HSE06+BSE gives NaAuO2 (C2/m) a binding energy of the first direct exciton of 1.630 eV. PET-OMAD-S (machine-learned potential) predicts that Cr3Ge (Pm-3n) (biaxially strained by -3% in the (001) plane) has a lowest zone-center optical phonon frequency (negative if imaginary) of 156.2 cm-1. PET-OMAD-S+D3(BJ) (machine-learned potential) gives YPdP (F-43m) (remark: without LO-TO splitting) a maximum zone-center phonon frequency (no LO-TO splitting) of 237 cm-1. PBEsol gives Hg2Zn4S3Se3 (P3m1) (-1% uniaxial strain along [0001]) a lowest zone-center optical phonon frequency (negative if imaginary) of 20.92 cm-1. B3PW91 predicts that MgHg3S2Te2 (R3m) has a calculated band gap of 0.24 eV. LDA predicts that CsNa2InCl6 (R3) has a me* of 0.64 m0. r2SCAN predicts that K2TlAsI6 (R3) has a lowest zone-center optical phonon frequency (negative if imaginary) of 27.40 cm-1, an average high-frequency dielectric constant of 5.375 and a directionally averaged long-wavelength refractive index of 2.318. r2SCAN+rVV10 gives MgCdHg3O5 (P1) a formation enthalpy of -0.97 eV/atom. M06-HF gives Pb3O4 (P21/c) a calculated direct band gap of 8.679 eV. r2SCAN+SOC gives SrPtTe (I4_1md) a formation enthalpy of -1.16 eV/atom. r2SCAN+D4 predicts that RaGaO6I (P312) has a me* of 0.50 m0. PBEsol predicts that InAl2NP2 (Cm) has a lowest zone-center optical phonon frequency (negative if imaginary) of 89.42 cm-1. optPBE-vdW gives PbLaS2F (P4/nmm) (remark: without LO-TO splitting) a maximum zone-center phonon frequency (no LO-TO splitting) of 352 cm-1. PBEsol predicts that TiGe2C3 (P6_3mc) (remark: without LO-TO splitting) has a maximum zone-center phonon frequency (no LO-TO splitting) of 755 cm-1. HSE06 predicts that LiAuF2 (R-3m) has a calculated band gap of 2.37 eV. r2SCAN-L predicts that purple plague (AuAl2) has an electronic DOS in a window of about ±0.2 eV centered on the Fermi energy of 0.309 states/eV per atom and an average Fermi velocity of 10.76 10⁵ m/s.